Calculations on Ba substituting for Ca (next to 5 Ca, 8 Mg and 1 Sc) in Ca3Mg4Sc (P4/mmm) (1 in 12) with r2SCAN meta-GGA yield a density of states within about 0.4 eV of the Fermi level of 0.830 states/eV per atom.
With HSE06 hybrid DFT, we obtain for the point defect Vac_Mg× (site 3 of 3) in rhombohedral Ca₂Mg₉Sr (R-3m) (supercell size: 48 atoms) a density of states within about 0.4 eV of the Fermi level of 0.516 states/eV per atom.
Calculations on orthorhombic O₂Pb (Pnma) with HISS+SOC (remark: doubtful: the average over energy may be far from the value at the Fermi level itself, and can even change the other way) yield a density of states within about 0.4 eV of the Fermi level of 0.015 states/eV per atom.
Calculations on the point defect Al_Ga× (5-fold site) in tetragonal Al₄AuBa₂Ga₃ (P-4m2) (supercell size: 30 atoms) with BEEF-vdW yield a density of states within about 0.4 eV of the Fermi level of 0.373 states/eV per atom.
With r2SCAN-L, we obtain for the point defect Vac_Pt× (site 1 of 3) in tetragonal GaPt₄Sr₂Zn₃ (P-4m2) (supercell size: 30 atoms) a density of states within about 0.4 eV of the Fermi level of 0.366 states/eV per atom.
Calculations on the point defect O_P in tetragonal Fe₄P₂Zr (P4₂/mnm) (1 of 8 replaced) with HSE06 hybrid DFT (remark: doubtful: it relaxed to a cell whose proportions differ from the given one's by over 8%) yield a density of states within about 0.4 eV of the Fermi level of 0.293 states/eV per atom, a spin polarisation near the Fermi level of -29.05 %, a net spin moment of the cell of 44.73 μB and a largest spin moment on one atom of 3.110 μB.
With DFT (PBEsol), we obtain for the point defect Sc_Zr (6-fold site) in monoclinic FeSb₅Zr₁₀ (C2) (1 of 20 replaced) a density of states within about 0.4 eV of the Fermi level of 0.848 states/eV per atom, a spin polarisation near the Fermi level of 0.50 % and a largest spin moment on one atom of 1.668 μB.
With r2SCAN meta-GGA, we obtain for the point defect Ni_Al (site 1 of 5) in tetragonal Al₇AuSr₂ (P4mm) (1 of 28 replaced) a density of states within about 0.4 eV of the Fermi level of 0.304 states/eV per atom.
Calculations on Y4SbP2Bi (P4/mmm) with LAK yield a density of states within about 0.4 eV of the Fermi level of 0.086 states/eV per atom.
With HSEsol, we obtain for rhombohedral Ir₃Ta (R-3m) a density of states within about 0.4 eV of the Fermi level of 0.284 states/eV per atom.
With r2SCAN+SOC, we obtain for tetragonal Ag₁₆Ca₄GeLa₄Si₁₅ (I4mm) a density of states within about 0.4 eV of the Fermi level of 0.267 states/eV per atom.
With r2SCAN+D3(BJ)+SOC, we obtain for F substituting for N in δ′-NbN (P63/mmc) (1 in 18) a density of states within about 0.4 eV of the Fermi level of 0.204 states/eV per atom.
With TASK, we obtain for Ti5V3Al2N6 (P3m1) (remark: doubtful: the cells may be in different spin or electronic states, so their differences needn't come from the stated change) a density of states within about 0.4 eV of the Fermi level of 0.500 states/eV per atom.
Calculations on rhombohedral BaPdZn₂ (R3m) with r2SCAN meta-GGA yield a density of states within about 0.4 eV of the Fermi level of 0.511 states/eV per atom.
With HSE06 hybrid DFT, we obtain for the point defect Vac_Hf× (site 2 of 3) in trigonal Hf₃N₆NbTa₂ (P3m1) (supercell size: 48 atoms) a density of states within about 0.4 eV of the Fermi level of 0.221 states/eV per atom.
Calculations on La2Fe2CoPtB4 (C222) with HSEsol (remark: doubtful: the average over energy may be far from the value at the Fermi level itself, and can even change the other way) yield a density of states within about 0.4 eV of the Fermi level of 0.253 states/eV per atom.
With rev-vdW-DF2, we obtain for the point defect O_N (site 2 of 3) in hexagonal MoN₆Nb₂Zr₃ (P-6m2) (4.17% O-doped) a density of states within about 0.4 eV of the Fermi level of 0.431 states/eV per atom.
Calculations on hexagonal Ag₃Mg₃Sn (P6₃/m) with r2SCAN meta-GGA yield a density of states within about 0.4 eV of the Fermi level of 0.262 states/eV per atom.
With r2SCAN+SOC, we obtain for Ti3Ir2Sn3 (P-62m) a density of states within about 0.4 eV of the Fermi level of 0.691 states/eV per atom.
With DFT (PBEsol), we obtain for orthorhombic Ge₄Ni₄Pd₃ (Imm2) a density of states within about 0.4 eV of the Fermi level of 0.435 states/eV per atom.
Calculations on the point defect Zn_Ni (12-fold site) in tetragonal As₂Ni₇Te (I4/mmm) (2.86% Zn-doped) with r2SCAN+SOC yield a density of states within about 0.4 eV of the Fermi level of 0.698 states/eV per atom.
Calculations on tetragonal IrNi₅Pt₄ (P4/mmm) with DFT (PBEsol) yield a density of states within about 0.4 eV of the Fermi level of 1.516 states/eV per atom, a spin polarisation near the Fermi level of -17.72 % and a largest spin moment on one atom of 0.632 μB.
Calculations on CdHgOSe (Pca21) with DFT (PBEsol) yield a density of states within about 0.4 eV of the Fermi level of 0.237 states/eV per atom, a shear modulus (Hill average) of 12.95 GPa, a Young's modulus (Hill average) of 36.27 GPa, a Poisson's ratio (Hill average) of 0.401, a longitudinal speed of sound in a polycrystal of 3.124 km/s and a transverse speed of sound in a polycrystal of 1.271 km/s.
Calculations on the point defect Pd_Ni in triclinic Ca₃Ga₃Ni (P-1) (1 of 4 replaced) with BLYP yield a density of states within about 0.4 eV of the Fermi level of 0.663 states/eV per atom.
Calculations on a neutral Sr vacancy in SrMg9Y2 (R-3m) (48-atom cell) with v2-sregTM yield a density of states within about 0.4 eV of the Fermi level of 0.842 states/eV per atom.
Calculations on the point defect Vac_Cu× in rhombohedral Cu₂MgPtSc₄ (R-3m) (supercell size: 32 atoms) with DFT (PBEsol) yield a density of states within about 0.4 eV of the Fermi level of 0.848 states/eV per atom.
With r2SCAN meta-GGA, we obtain for the point defect Vac_Zr× (site 1 of 2) in orthorhombic N₂Zr₃ (Immm) (supercell size: 35 atoms) a density of states within about 0.4 eV of the Fermi level of 0.430 states/eV per atom.
With DFT-LDA, we obtain for monoclinic ordered Sc₂Te₀.₅Se₀.₅ (P2₁/m) a density of states within about 0.4 eV of the Fermi level of 1.018 states/eV per atom.
Calculations on the point defect Si_Ge× (site 1 of 2) in trigonal C₃GeSi₃Sn (P3m1) (supercell size: 48 atoms) with BEEF-vdW yield a density of states within about 0.4 eV of the Fermi level of 0.125 states/eV per atom.
With r2SCAN+rVV10, we obtain for the point defect Ni_Ge× in tetragonal GeNi₅S₂ (I4/mmm) (supercell size: 32 atoms) (remark: doubtful) a density of states within about 0.4 eV of the Fermi level of 0.574 states/eV per atom and a net spin moment of the cell of 5.844 μB.
With r2SCAN meta-GGA, we obtain for the point defect P_Se (3-fold site) in a sheet of PtS₂Se₄Ta₂ (12.5% P-doped) a density of states within about 0.4 eV of the Fermi level of 0.201 states/eV per atom.
Calculations on monoclinic La₆S₂SbTe₃ (C2/m) with r2SCAN+D4 yield a density of states within about 0.4 eV of the Fermi level of 0.514 states/eV per atom.